compound & space group & system & theory & remark & defect formation energy [eV] \\
\hline
C$_{3}$Si & R3m & $\mathrm{V_{C}}^{0}$ defect (next to 4 C), under -0.75% of biaxial strain in the (0001) plane ({111} on the underlying cubic axes), 28-atom cell, Si-rich & TPSS & doubtful: it includes the strain energy of another functional's geometry & 4.26 \\
CGe$_{6}$Si$_{7}$ & R3m & $\mathrm{V_{Si}}^{0}$ defect (site 3 of 7), 42-atom cell, from the pure elements & r2SCAN meta-GGA & doubtful: it includes the strain energy of another functional's geometry & 0.77 \\
epsilon-FeSi & - & $\mathrm{V_{Fe}}^{0}$ defect, 32-atom cell, Si-rich & DFT (PBEsol) & - & 0.16 \\
GaBP2 & P3m1 & neutral P-on-Ga antisite, 36-atom cell, from the pure elements & DFT-LDA & doubtful: it includes the strain energy of another functional's geometry & 1.39 \\
O$_{3}$SiZn & Cm & $\mathrm{Si_{Zn}}^{0}$ defect (site 2 of 2), 30-atom cell, from the pure elements & r2SCAN meta-GGA & doubtful: it includes the strain energy of another functional's geometry & -0.95 \\
Nb & Im-3m & neutral H interstitial, 32-atom cell, from the pure elements & r²SCAN+SOC & doubtful: it includes the strain energy of another functional's geometry & -0.51 \\
CaLaAlO4 & I4mm & neutral Ca vacancy, 35-atom cell, from the pure elements & DFT (PBE) & - & 8.02 \\
CoSb$_{3}$ skutterudite & - & $\mathrm{V_{Co}}^{0}$ defect, 32-atom cell, Co-rich & r2SCAN meta-GGA & doubtful & 2.18 \\
NbP & I4$_{1}$md & $\mathrm{V_{P}}^{0}$ defect, 36-atom cell, P-rich & DFT (PBE) & doubtful & 4.01 \\
beta-Si3N4 & P63/m & neutral Si interstitial, 28-atom cell, N-rich & MACE-MPA-0 (machine-learned potential) & - & 7.23 \\
BGa$_{5}$P$_{6}$ & P3m1 & $\mathrm{Ga_{P}}^{0}$ defect (site 3 of 6), 36-atom cell, from the pure elements & DFT (PBEsol) & doubtful & 2.34 \\
marcasite-type RuAs2 & Pnnm & neutral As vacancy, 24-atom cell, Ru-rich & DFT (PBEsol) & - & 2.91 \\